Calculated properties

| formula | case | functional | remark | energy at the top of the minimum-energy path relative to the unreacted neutral dangling bond and isolated H₂S [eV] | final-state energy, EFS, with the bare neutral dangling bond and H₂S in the gas phase as the energy zero [eV] |
|---|---|---|---|---|---|
| O3≡Si• dangling bond near the SiO₂/Si₀.₇₅Ge₀.₂₅(110) interface, with the Si₀.₇₅Ge₀.₂₅ pseudomorphically strained to Si | 4.3 Å into the amorphous SiO2 from interface 2, total charge 0, reaction: Si• + H2S → Si-SH + H | LC-ωPBE | one path at one site in one model; the bonds that change differ from those named; only one step of a longer route, starting from an intermediate; not checked against measurements | 1.09 | 0.42 |